the gas-phase protolysis W((CH3)3CN)2(N(CH3)2)2 + N2H4 → W((CH3)3CN)2(N(CH3)2)(NH2NH) + HN(CH3)2 / ωB97X-D3(BJ) / length of the reacting W–N bond in the first reactant: 1.97 Å / Mayer bond index for the W-N bond that reacts in the first reactant: 1.06 / atomic charge of W in the first reactant from Hirshfeld population analysis: 0.65 e / length of the hydrogen–nitrogen bond that reacts in the second reactant: 1.02 Å / H-N Mayer BO (reacting bond, reactant 2): 0.99